Mg8Be7GeTe16 in I-4 by HSEsol => density 4.42 g cm⁻³, decomposition energy (negative if stable) 73 meV/atom
cubic Ti6PtBi in #200 by r²SCAN => density 8.41 g cm⁻³, decomposition energy (negative if stable) 22 meV/atom, cohesion energy 4.93 eV atom⁻¹, N(EF) 0.69 per eV per atom
HfZnAl2 in P4/mmm by r²SCAN => density 7.56 g cm⁻³, decomposition energy (negative if stable) -11 meV/atom, cohesion energy 4.18 eV atom⁻¹, N(EF) 0.24 per eV per atom
zircon-type YAsO4 by r²SCAN => density 4.81 g cm⁻³, decomposition energy (negative if stable) -191 meV/atom, cohesion energy 5.68 eV atom⁻¹ [experimental value: density 4.87 g/cm³ (chernovite)]
tetragonal Pd5TlAs in #123 by r²SCAN => density 11.66 g cm⁻³, decomposition energy (negative if stable) -56 meV/atom, cohesion energy 4.01 eV atom⁻¹, N(EF) 0.15 per eV per atom
Fe5GaAl4 in P4/mmm by r²SCAN => density 5.93 g cm⁻³, decomposition energy (negative if stable) 2 meV/atom, cohesion energy 4.28 eV atom⁻¹, N(EF) 0.21 per eV per atom
orthorhombic LaPd6Cu6 in #71 by r²SCAN => density 10.15 g cm⁻³, decomposition energy (negative if stable) -1 meV/atom, cohesion energy 4.32 eV atom⁻¹, N(EF) 0.29 per eV per atom
trigonal Ba24Hf5ReO36 in #147 by r²SCAN => density 6.85 g cm⁻³, decomposition energy (negative if stable) 57 meV/atom, cohesion energy 5.92 eV atom⁻¹
TiAs in P63/mmc by r²SCAN => density 5.90 g cm⁻³, cohesion energy 4.84 eV atom⁻¹, N(EF) 0.468 per eV per atom
rhombohedral TmBiTe3 in #160 by r2SCAN+U+rVV10 => density 7.46 g cm⁻³, decomposition energy (negative if stable) 23 meV/atom
Ti2MnFe3 in P63/mmc by r²SCAN => density 6.51 g cm⁻³, decomposition energy (negative if stable) 11 meV/atom, cohesion energy 4.61 eV atom⁻¹, N(EF) 0.47 per eV per atom
orthorhombic BiMg2O2(AsO4) in #63 by r2SCAN+rVV10 => density 5.51 g cm⁻³, decomposition energy (negative if stable) 18 meV/atom, cohesion energy 4.76 eV atom⁻¹
rhombohedral Ta2Ru3Sn2 in #160 by r²SCAN => density 12.28 g cm⁻³, decomposition energy (negative if stable) -67 meV/atom, cohesion energy 6.29 eV atom⁻¹
triclinic MoNCl3 in #2 by r²SCAN => density 2.73 g cm⁻³, decomposition energy (negative if stable) 111 meV/atom, cohesion energy 3.72 eV atom⁻¹ [experimental value: density 2.93 g/cm³ (X-ray density)]
rhombohedral Hf5Ga2C3 in #166, non-spin-polarized by r²SCAN => density 11.46 g cm⁻³, cohesion energy 6.94 eV atom⁻¹, N(EF) 0.228 per eV per atom
BaMg10Al2 in Fmmm by r²SCAN => density 2.32 g cm⁻³, decomposition energy (negative if stable) 13 meV/atom, cohesion energy 2.09 eV atom⁻¹, N(EF) 0.40 per eV per atom
triclinic Y24Cu7TiO48 in #1 by r2SCAN+U => density 5.45 g cm⁻³, decomposition energy (negative if stable) 50 meV/atom
rhombohedral VCo2Ga4 in #166 by r²SCAN => density 7.88 g cm⁻³, decomposition energy (negative if stable) 52 meV/atom, cohesion energy 3.83 eV atom⁻¹, N(EF) 0.50 per eV per atom
Zn8In7AlP8S8 in R3m by B3LYP => density 4.08 g cm⁻³, decomposition energy (negative if stable) 52 meV/atom
Ba3NF3 in P21/m by r²SCAN => density 5.02 g cm⁻³, decomposition energy (negative if stable) 41 meV/atom, cohesion energy 4.79 eV atom⁻¹
orthorhombic Rb2PdSe2 in #71 by r²SCAN => density 4.88 g cm⁻³, decomposition energy (negative if stable) -42 meV/atom, cohesion energy 3.18 eV atom⁻¹
Sc9Al3N2 in P-3m1 by r²SCAN => density 3.29 g cm⁻³, decomposition energy (negative if stable) 35 meV/atom, cohesion energy 4.94 eV atom⁻¹, N(EF) 0.75 per eV per atom
orthorhombic HfCrB4 in #65 by r²SCAN => density 8.53 g cm⁻³, decomposition energy (negative if stable) 22 meV/atom, cohesion energy 6.46 eV atom⁻¹, N(EF) 0.24 per eV per atom
ScNi in Pm-3m by r2SCAN+rVV10 => density 5.58 g cm⁻³, decomposition energy (negative if stable) -49 meV/atom, cohesion energy 5.02 eV atom⁻¹, N(EF) 0.65 per eV per atom
rhombohedral HfZr7V16O56 in #148 by r²SCAN => density 2.97 g cm⁻³, decomposition energy (negative if stable) 0 meV/atom, cohesion energy 6.40 eV atom⁻¹
orthorhombic Nb3CP in #63 by r²SCAN => density 7.58 g cm⁻³, decomposition energy (negative if stable) 13 meV/atom, cohesion energy 6.89 eV atom⁻¹, N(EF) 0.54 per eV per atom
Y2AgS in Cmcm by r2SCAN+rVV10 => density 5.79 g cm⁻³, decomposition energy (negative if stable) 6 meV/atom, cohesion energy 5.04 eV atom⁻¹, N(EF) 0.49 per eV per atom
orthorhombic SrMgSi2 in #62 by r²SCAN => density 3.07 g cm⁻³, decomposition energy (negative if stable) -10 meV/atom, cohesion energy 3.62 eV atom⁻¹, N(EF) 0.13 per eV per atom
rhombohedral InMo6S8 in #148 by r²SCAN => density 5.65 g cm⁻³, decomposition energy (negative if stable) 13 meV/atom, cohesion energy 4.76 eV atom⁻¹, N(EF) 0.48 per eV per atom
tetragonal Cd4TeSe2S in #121 by r2SCAN+rVV10 => density 5.51 g cm⁻³, decomposition energy (negative if stable) 11 meV/atom, cohesion energy 2.72 eV atom⁻¹
BaTeS3 in Pnma by r2SCAN+rVV10 => density 4.25 g cm⁻³, decomposition energy (negative if stable) -33 meV/atom, cohesion energy 3.88 eV atom⁻¹
cubic Nd6Pd13Zn4 in #229 by r²SCAN => density 9.40 g cm⁻³, decomposition energy (negative if stable) -39 meV/atom, N(EF) 0.33 per eV per atom